Computed values

Q: What does DFT (r2SCAN) give for the hcp-Re(0001)/bcc-W(110) interface (listed from the bottom up, matched at 15:14 surface cells, strained by up to 0.7%, each crystal's close-packed rows turned from the last one's by 11°) (remark: an idealized interface)?
A: The interlayer spacing (between the lower Re and the upper W) is 2.19 Å and the shortest Re-W distance (between the lower Re and the upper W) is 2.60 Å.

Q: What does DFT (r2SCAN) give for the bcc Mo(110) / Zr-terminated P6/mmm Zr4Al3(10-10) junction (listed from the bottom up, matched at 12:3 surface cells, strained by up to 2.9%, close-packed rows parallel) (remark: an idealized interface)?
A: The interlayer spacing (between the lower Mo and the upper Zr4Al3) is 0.51 Å, the shortest Mo-Al distance (between the lower Mo and the upper Zr4Al3) is 2.63 Å and the shortest Mo-Zr distance (between the lower Mo and the upper Zr4Al3) is 2.66 Å.

Task: estimate the DFT (r2SCAN) result for the Al-terminated θ-CuAl2(110) / 4 atomic planes of W2N (fcc metal with ordered N in half of its octahedral holes)(001) / Al-terminated θ-CuAl2(110) junction (listed from the bottom up, matched at 5:6:5 surface cells, strained by up to 3.7%, each crystal's close-packed rows turned from the last one's by 16° then 16°) (remark: an idealized interface; a lower structure may exist).
Answer: interlayer spacing (between the W2N and the upper CuAl2) 1.88 Å, shortest N-Al distance (between the W2N and the upper CuAl2) 2.06 Å, shortest N-Cu distance (between the W2N and the upper CuAl2) 2.93 Å, shortest W-Al distance (between the W2N and the upper CuAl2) 2.56 Å and shortest W-Cu distance (between the W2N and the upper CuAl2) 2.54 Å

Task: estimate the DFT (r2SCAN) result for the fcc Cu(111) / Sc-terminated C15 Al2Sc(111) junction (listed from the bottom up, matched at 4:1 surface cells, strained by up to 2.8%, close-packed rows parallel) (remark: an idealized interface).
Answer: interlayer spacing (between the lower Cu and the upper Al2Sc) 1.17 Å, shortest Cu-Al distance (between the lower Cu and the upper Al2Sc) 2.43 Å and shortest Cu-Sc distance (between the lower Cu and the upper Al2Sc) 2.85 Å

Task: estimate the DFT (r2SCAN) result for 7 atomic planes of Ta-terminated cubic (rock-salt) TaN(111) sandwiched between two bcc Mo(110) electrodes (listed from the bottom up, matched at 6:5:6 surface cells, strained by up to 0.9%, each crystal's close-packed rows turned from the last one's by 19° then 19°) (remark: an idealized interface).
Answer: interlayer spacing (between the TaN and the upper Mo) 2.39 Å, shortest N-Mo distance (between the TaN and the upper Mo) 3.77 Å and shortest Ta-Mo distance (between the TaN and the upper Mo) 2.63 Å

Q: What does DFT (r2SCAN) give for the Cu/TiN/Cu sandwich with fcc (111) metal and a 7-plane, N-terminated B1 TiN(111) interlayer (listed from the bottom up, matched at 13:9:13 surface cells, strained by up to 1%, each crystal's close-packed rows turned from the last one's by 14° then 14°, the two leads twinned) (remark: an idealized interface)?
A: The interlayer spacing (between the TiN and the upper Cu) is 1.75 Å, the shortest N-Cu distance (between the TiN and the upper Cu) is 1.91 Å and the shortest Ti-Cu distance (between the TiN and the upper Cu) is 2.77 Å.

Q: What does DFT (r2SCAN) give for two CsCl-type NiAl(110) crystals separated by 7 atomic planes of rock-salt TaN(111) with N termination (listed from the bottom up, matched at 8:11:8 surface cells, strained by up to 2.4%, each crystal's close-packed rows turned from the last one's by 8° then 8°) (remark: an idealized interface; a lower structure may exist)?
A: The interlayer spacing (between the TaN and the upper NiAl) is 1.71 Å, the shortest N-Al distance (between the TaN and the upper NiAl) is 1.85 Å, the shortest N-Ni distance (between the TaN and the upper NiAl) is 1.89 Å, the shortest Ta-Al distance (between the TaN and the upper NiAl) is 2.97 Å and the shortest Ta-Ni distance (between the TaN and the upper NiAl) is 2.58 Å.

Task: estimate the DFT (r2SCAN) result for the hcp Ru(0001) / 4 atomic planes of Mo2N (fcc metal with ordered N in half of its octahedral holes)(001) / hcp Ru(0001) junction (listed from the bottom up, matched at 17:6:17 surface cells, strained by up to 2.3%, each crystal's close-packed rows turned from the last one's by 4° then 4°) (remark: an idealized interface).
Answer: interlayer spacing (between the lower Ru and the Mo2N) 2.30 Å, shortest Ru-N distance (between the lower Ru and the Mo2N) 2.13 Å and shortest Ru-Mo distance (between the lower Ru and the Mo2N) 2.47 Å

Q: What does DFT (r2SCAN) give for the fcc Ir(111) / CsCl-type IrAl(110) junction (listed from the bottom up, matched at 15:8 surface cells, strained by up to 1.9%, close-packed rows parallel) (remark: an idealized interface)?
A: The interlayer spacing (between the lower Ir and the upper IrAl) is 2.25 Å, the shortest Ir-Al distance (between the lower Ir and the upper IrAl) is 2.54 Å and the shortest Ir-Ir distance (between the lower Ir and the upper IrAl) is 2.68 Å.

Task: estimate the DFT (r2SCAN) result for the CsCl-type IrAl(110) / C11b WSi2(110) junction (listed from the bottom up, matched at 11:8 surface cells, strained by up to 1.9%, each crystal's close-packed rows turned from the last one's by 13°) (remark: an idealized interface).
Answer: interlayer spacing (between the lower IrAl and the upper WSi2) 2.34 Å, shortest Al-Si distance (between the lower IrAl and the upper WSi2) 2.55 Å, shortest Al-W distance (between the lower IrAl and the upper WSi2) 2.55 Å, shortest Ir-Si distance (between the lower IrAl and the upper WSi2) 2.42 Å and shortest Ir-W distance (between the lower IrAl and the upper WSi2) 2.48 Å

Q: What does DFT (r2SCAN) give for the C11b MoSi2(110) / 4 atomic planes of hcp Ti(0001) / C11b MoSi2(110) junction (listed from the bottom up, matched at 3:7:3 surface cells, strained by up to 0.6%, each crystal's close-packed rows turned from the last one's by 19° then 19°) (remark: an idealized interface)?
A: The interlayer spacing (between the lower MoSi2 and the Ti) is 2.30 Å, the shortest Si-Ti distance (between the lower MoSi2 and the Ti) is 2.45 Å and the shortest Mo-Ti distance (between the lower MoSi2 and the Ti) is 2.62 Å.

Task: estimate the DFT (r2SCAN) result for the MnP-type NiSi(010) / 4 atomic planes of bcc Ta(110) / bcc W(110) junction (listed from the bottom up, matched at 3:11:12 surface cells, strained by up to 0.9%, each crystal's close-packed rows turned from the last one's by 7° then 29°) (remark: an idealized interface; a lower structure may exist).
Answer: interlayer spacing (between the lower NiSi and the Ta) 2.14 Å, shortest Si-Ta distance (between the lower NiSi and the Ta) 2.58 Å and shortest Ni-Ta distance (between the lower NiSi and the Ta) 2.49 Å

Task: estimate the DFT (r2SCAN) result for the fcc Cu(001) / Al-terminated L12 Al3Sc(001) junction (listed from the bottom up, matched at 13:5 surface cells, strained by up to 0.1%, each crystal's close-packed rows turned from the last one's by 15°) (remark: an idealized interface).
Answer: interlayer spacing (between the lower Cu and the upper Al3Sc) 1.97 Å, shortest Cu-Al distance (between the lower Cu and the upper Al3Sc) 2.34 Å and shortest Cu-Sc distance (between the lower Cu and the upper Al3Sc) 3.83 Å

Task: estimate the DFT (r2SCAN) result for the fcc Cu(111) / 7 atomic planes of N-terminated rock-salt TiN(111) / hcp Ru(0001) junction (listed from the bottom up, matched at 13:9:12 surface cells, strained by up to 2.5%, each crystal's close-packed rows turned from the last one's by 14° then 30°) (remark: an idealized interface).
Answer: interlayer spacing (between the TiN and the upper Ru) 1.67 Å, shortest N-Ru distance (between the TiN and the upper Ru) 1.96 Å and shortest Ti-Ru distance (between the TiN and the upper Ru) 2.84 Å

Task: estimate the DFT (r2SCAN) result for the L12 Al3Sc(111) / 7 atomic planes of N-terminated rock-salt TaN(111) / L12 Al3Sc(111) junction (listed from the bottom up, matched at 4:13:4 surface cells, strained by up to 2.1%, each crystal's close-packed rows turned from the last one's by 14° then 14°, the two leads aligned) (remark: an idealized interface).
Answer: interlayer spacing (between the TaN and the upper Al3Sc) 1.53 Å, shortest N-Al distance (between the TaN and the upper Al3Sc) 1.84 Å, shortest N-Sc distance (between the TaN and the upper Al3Sc) 2.13 Å, shortest Ta-Al distance (between the TaN and the upper Al3Sc) 2.89 Å and shortest Ta-Sc distance (between the TaN and the upper Al3Sc) 3.00 Å

Task: estimate the DFT (r2SCAN) result for the hcp Ru(0001) / B20 PtAl(001) junction (listed from the bottom up, matched at 15:4 surface cells, strained by up to 1%, each crystal's close-packed rows turned from the last one's by 7°) (remark: an idealized interface).
Answer: interlayer spacing (between the lower Ru and the upper PtAl) 2.51 Å, shortest Ru-Al distance (between the lower Ru and the upper PtAl) 2.44 Å and shortest Ru-Pt distance (between the lower Ru and the upper PtAl) 2.51 Å

Q: What does DFT (r2SCAN) give for the fcc Cu(111) / Si-terminated fluorite CoSi2(111) junction (listed from the bottom up, matched at 7:3 surface cells, strained by up to 1.4%, each crystal's close-packed rows turned from the last one's by 11°) (remark: an idealized interface)?
A: The interlayer spacing (between the lower Cu and the upper CoSi2) is 1.95 Å, the shortest Cu-Si distance (between the lower Cu and the upper CoSi2) is 2.27 Å and the shortest Cu-Co distance (between the lower Cu and the upper CoSi2) is 2.53 Å.

Q: What does r2SCAN+rVV10 give for the bcc W(110) / one sheet of 2H-MoS2 / bcc W(110) junction (listed from the bottom up, matched at 6:5:6 surface cells, strained by up to 1.2%, each crystal's close-packed rows turned from the last one's by 19° then 19°, taking the sheet's zigzag rows) (remark: an idealized interface)?
A: The interlayer spacing (between the 2H-MoS2 and the upper W) is 2.21 Å, the shortest S-W distance (between the 2H-MoS2 and the upper W) is 2.42 Å and the shortest Mo-W distance (between the 2H-MoS2 and the upper W) is 3.74 Å.

Q: What does DFT (r2SCAN) give for the fcc Rh(111) / 1 atomic plane of bcc W(110) / fcc Rh(111) junction (listed from the bottom up, matched at 6:5:6 surface cells, strained by up to 2.6%, each crystal's close-packed rows turned from the last one's by 19° then 19°, the two leads twinned) (remark: an idealized interface; a layer is distorted or partly rebuilt)?
A: The interlayer spacing (between the W and the upper Rh) is 2.17 Å and the shortest W-Rh distance (between the W and the upper Rh) is 2.62 Å.

Task: estimate the DFT (r2SCAN) result for the Ir/Ti/Ir sandwich with fcc (111) leads and a 4-plane hcp Ti(0001) spacer (listed from the bottom up, matched at 16:13:16 surface cells, strained by up to 1.8%, each crystal's close-packed rows turned from the last one's by 14° then 14°, the two leads twinned) (remark: an idealized interface).
Answer: interlayer spacing (between the lower Ir and the Ti) 2.17 Å and shortest Ir-Ti distance (between the lower Ir and the Ti) 2.38 Å

Task: estimate the DFT (r2SCAN) result for the bcc Mo(110) / 3 atomic planes of Ta-terminated rock-salt TaN(111) / CsCl-type NiAl(110) junction (listed from the bottom up, matched at 6:5:4 surface cells, strained by up to 3.6%, each crystal's close-packed rows turned from the last one's by 19° then 25°) (remark: an idealized interface).
Answer: interlayer spacing (between the TaN and the upper NiAl) 2.30 Å, shortest N-Al distance (between the TaN and the upper NiAl) 3.53 Å, shortest N-Ni distance (between the TaN and the upper NiAl) 3.46 Å, shortest Ta-Al distance (between the TaN and the upper NiAl) 2.75 Å and shortest Ta-Ni distance (between the TaN and the upper NiAl) 2.47 Å

Q: What does DFT (r2SCAN) give for the bcc Mo(110) / Pnma Rh2Si(010) junction (listed from the bottom up, matched at 6:1 surface cells, strained by up to 2.4%, each crystal's close-packed rows turned from the last one's by 5°) (remark: an idealized interface)?
A: The interlayer spacing (between the lower Mo and the upper Rh2Si) is 2.18 Å, the shortest Mo-Si distance (between the lower Mo and the upper Rh2Si) is 2.60 Å and the shortest Mo-Rh distance (between the lower Mo and the upper Rh2Si) is 2.54 Å.

Q: What does DFT (r2SCAN) give for the bcc Mo(110) / D022 Al3V(112) junction (listed from the bottom up, matched at 11:3 surface cells, strained by up to 0.7%, each crystal's close-packed rows turned from the last one's by 18°) (remark: an idealized interface)?
A: The interlayer spacing (between the lower Mo and the upper Al3V) is 2.32 Å, the shortest Mo-Al distance (between the lower Mo and the upper Al3V) is 2.56 Å and the shortest Mo-V distance (between the lower Mo and the upper Al3V) is 2.48 Å.

Q: What does DFT (r2SCAN) give for the L12 Al3Sc(111) / 4 atomic planes of bcc W(110) / L12 Al3Sc(111) junction (listed from the bottom up, matched at 3:12:3 surface cells, strained by up to 2.6%, close-packed rows parallel, the two leads aligned) (remark: an idealized interface)?
A: The interlayer spacing (between the lower Al3Sc and the W) is 2.29 Å, the shortest Al-W distance (between the lower Al3Sc and the W) is 2.67 Å and the shortest Sc-W distance (between the lower Al3Sc and the W) is 2.84 Å.

Task: estimate the DFT (r2SCAN) result for the rock-salt TiC(001) / hcp Ru(0001) junction (listed from the bottom up, matched at 10:15 surface cells, strained by up to 1.3%, each crystal's close-packed rows turned from the last one's by 4°) (remark: an idealized interface).
Answer: interlayer spacing (between the lower TiC and the upper Ru) 2.10 Å, shortest C-Ru distance (between the lower TiC and the upper Ru) 2.07 Å and shortest Ti-Ru distance (between the lower TiC and the upper Ru) 2.46 Å

Q: What does DFT (r2SCAN) give for the structure with 7 atomic layers of bcc tantalum (110) sandwiched between fcc rhodium (111) leads (listed from the bottom up, matched at 11:9:11 surface cells, strained by up to 0.4%, each crystal's close-packed rows turned from the last one's by 5° then 5°, the two leads aligned) (remark: an idealized interface)?
A: The interlayer spacing (between the Ta and the upper Rh) is 2.21 Å and the shortest Ta-Rh distance (between the Ta and the upper Rh) is 2.59 Å.

Q: What does DFT (r2SCAN) give for the fcc Ir(111) / 4 atomic planes of Mo2N (fcc metal with ordered N in half of its octahedral holes)(001) / fcc Ir(111) junction (listed from the bottom up, matched at 17:6:17 surface cells, strained by up to 2.1%, each crystal's close-packed rows turned from the last one's by 4° then 4°, the two leads aligned) (remark: an idealized interface; a layer is distorted or partly rebuilt; a lower structure may exist)?
A: The interlayer spacing (between the lower Ir and the Mo2N) is 2.38 Å, the shortest Ir-N distance (between the lower Ir and the Mo2N) is 2.83 Å and the shortest Ir-Mo distance (between the lower Ir and the Mo2N) is 2.46 Å.

Task: estimate the DFT (r2SCAN) result for the BCC W(110)/BCC W(110) contact with a cubic (B1) TiN(001) interlayer 6 atomic layers thick (listed from the bottom up, matched at 15:12:15 surface cells, strained by up to 2.2%, each crystal's close-packed rows turned from the last one's by 8° then 8°) (remark: an idealized interface).
Answer: interlayer spacing (between the lower W and the TiN) 2.09 Å, shortest W-N distance (between the lower W and the TiN) 2.12 Å and shortest W-Ti distance (between the lower W and the TiN) 2.65 Å

Q: What does DFT (r2SCAN) give for the hcp Ti(0001)–hcp Ru(0001) contact (listed from the bottom up, matched at 13:16 surface cells, strained by up to 1.1%, each crystal's close-packed rows turned from the last one's by 14°) (remark: an idealized interface)?
A: The interlayer spacing (between the lower Ti and the upper Ru) is 2.16 Å and the shortest Ti-Ru distance (between the lower Ti and the upper Ru) is 2.31 Å.

Task: estimate the DFT (r2SCAN) result for the bcc Mo(110) / 6 atomic planes of O-terminated monoclinic MoO2(010) / bcc Mo(110) junction (listed from the bottom up, matched at 12:3:12 surface cells, strained by up to 2.8%, each crystal's close-packed rows turned from the last one's by 12° then 12°) (remark: an idealized interface; a layer is distorted or partly rebuilt; a lower structure may exist).
Answer: interlayer spacing (between the MoO2 and the upper Mo) 1.30 Å, shortest O-Mo distance (between the MoO2 and the upper Mo) 2.02 Å and shortest Mo-Mo distance (between the MoO2 and the upper Mo) 2.59 Å

Task: estimate the DFT (r2SCAN) result for the fcc Rh(111) / 4 atomic planes of rock-salt HfN(001) / fcc Rh(111) junction (listed from the bottom up, matched at 5:3:5 surface cells, strained by up to 1.9%, each crystal's close-packed rows turned from the last one's by 14° then 14°, the two leads twinned) (remark: an idealized interface).
Answer: interlayer spacing (between the lower Rh and the HfN) 2.59 Å, shortest Rh-N distance (between the lower Rh and the HfN) 3.09 Å and shortest Rh-Hf distance (between the lower Rh and the HfN) 2.58 Å

Task: estimate the DFT (r2SCAN) result for the W2N (fcc metal with ordered N in half of its octahedral holes)(001) / fcc Ir(111) junction (listed from the bottom up, matched at 5:15 surface cells, strained by up to 2.1%, each crystal's close-packed rows turned from the last one's by 4°) (remark: an idealized interface; a lower structure may exist).
Answer: interlayer spacing (between the lower W2N and the upper Ir) 2.37 Å, shortest N-Ir distance (between the lower W2N and the upper Ir) 2.74 Å and shortest W-Ir distance (between the lower W2N and the upper Ir) 2.46 Å